DFT results

We ran HSE06 on TiV2Au (space group F-43m) and found that its DOS near EF (about ±0.2 eV) is 0.959 states/eV per atom and its avg. Fermi velocity vF is 2.762 10⁵ m/s. We ran HSE06 on tetragonal WPd3Cu2 (space group #123) and found that its DOS near EF (about ±0.2 eV) is 0.402 states/eV per atom. When monoclinic Ti2Pt3 (space group #12) is calculated with LDA, the DOS near EF (about ±0.2 eV) is 0.864 states/eV per atom. We ran r2SCAN+rVV10 on tetragonal Ti3ReNi2 (space group #123) and found that its DOS near EF (about ±0.2 eV) is 1.019 states/eV per atom. We ran r2SCAN+SOC on SrRh2Sn2 (space group I4/mmm) and found that its DOS near EF (about ±0.2 eV) is 0.367 states/eV per atom. We ran LDA on rhombohedral CuSc2O (space group #160) (-1.5% equibiaxial strain in (0001)) and found that its DOS near EF (about ±0.2 eV) is 0.830 states/eV per atom, its avg. Fermi velocity vF is 2.328 10⁵ m/s, its ΔE vs. the undeformed cell is 4.516 meV per atom and its average in-plane stress (tensile positive) is -3.344 GPa. When rhombohedral Ti3S3Se2Te (space group #146) is calculated with AM05, the DOS near EF (about ±0.2 eV) is 0.335 states/eV per atom. When orthorhombic TiTaRuAl (space group #47) is calculated with HSE06, the DOS near EF (about ±0.2 eV) is 0.492 states/eV per atom and the avg. Fermi velocity vF is 5.381 10⁵ m/s. When hexagonal HfSe (space group #187) is calculated with LDA, the DOS near EF (about ±0.2 eV) is 0.076 states/eV per atom. When tetragonal AuPd2Sn (space group #119) (cell parameters taken from AuAg2Sn) is calculated with r2SCAN, the DOS near EF (about ±0.2 eV) is 0.499 states/eV per atom, the avg. Fermi velocity vF is 7.700 10⁵ m/s, the Drude plasma energy ħω_p averaged over directions is 6.612 eV, the Drude ħω_p (ab-plane component) is 6.585 eV, the ωp ∥ c is 6.665 eV and the directionally averaged resistivity–mean free path product is 9.212 10⁻¹⁶ Ω m². When trigonal Sc4Al2CN (space group #164) (cell parameters taken from Sc4Ga2CN) is calculated with r2SCAN, the DOS near EF (about ±0.2 eV) is 0.457 states/eV per atom. When hexagonal Rh3Al (space group #194) is calculated with LDA, the DOS near EF (about ±0.2 eV) is 0.756 states/eV per atom.